Calculated properties

Within LDA+U, Zn2STe [P-4m2] is found to have a lowest optical phonon at the zone centre (negative if imaginary) of 76.06 cm⁻¹.